Formula; Space group; System; Theory; Remark; Result
TiZrCN; R3m, No. 160; oxygen-on-nitrogen substitution, sublattice concentration 1/7; SevenNet-0 (machine-learned potential); -; energy of substitution -1.98 eV
HfTiCu; -; (110) film, approximately 11 Å thick, with Au on the outermost Cu sites; HSE06; -; "N(E) within ~0.2 eV of EF 0.431 states/eV per atom; spin polarization near EF -4.40 %; largest local magnetic moment (spin contribution) 1.216 μ_B"
FeSi-type PdAl; -; lithium-on-palladium substitution, sublattice concentration 1/16; PBEsol; -; N(E) within ~0.4 eV of EF 0.231 states/eV per atom
PtPdSe3S; Cm, No. 8; -; SevenNet-l3i5 (machine-learned potential); doubtful: it includes the strain energy of another functional's geometry; PtPdS4–PtPdSe4 mixing energy (C2/m endmembers as reference) -1.691 meV per atom